Calculated properties

Task: estimate the HSE06 result for Zn2Mg3O5 (001) [Immm, No. 71] (15.1 Å slab).
Answer: theoretical direct band gap 2.764 eV

Q: What does PBE give for the (111) surface of CaSr3 [Pm-3m] (13.6 Å film)?
A: The electron work function is 2.7 eV.